Simulation summary

[PBE] ordered In0.5Ga0.5N, (11-20) thin film, about 8 Å thick, orientation given in the ordered crystal's axes, with aluminum in place of the outermost indium: ionization potential = 5.62 eV
[MACE-MPA-0 (machine-learned potential)] GaAl2AsSb2 (Imm2), (100) surface, 4.2 Å film: surface energy γ = 0.45 J/m²
[r2SCAN] ordered Ga0.2Al0.8Sb (Imm2, #44): theoretical direct band gap = 1.504 eV; vs experiment: Ga0.2Al0.8Sb (alloy, F-43m): band gap = 1.49 eV (300 K, cast ingot, p-type 8.6e17 to 2.8e18 cm-3, optical)
[r2SCAN] AlTi (11-20) (P-6m2, #187), 7.2 Å slab (remark: doubtful: it includes the strain energy of another functional's geometry): surface energy γ = 1.61 J/m²
[PBEsol] MoNW (1 1 0) (I41md, #109), 6.0 Å slab: near-Fermi-level density of states (DOS, window half-width ≈ 0.2 eV) = 0.808 states/eV per atom
[PBEsol] Ca2H6Os (1 1 1) (Fm-3m, #225), 8.3 Å slab: ionization potential = 3.88 eV
[rSCAN] Ge2S5Se3Sn2, ultrathin sheet (remark: doubtful): electron affinity χ = 5.57 eV
[PBE] rutile O2V (0 0 1) (P42/mnm, #136), 7.1 Å slab: mean nearest-neighbour distance = 1.836 Å, z_max − z_min of the slab's atomic positions = 5.668 Å, shortest interatomic distance d_min = 1.771 Å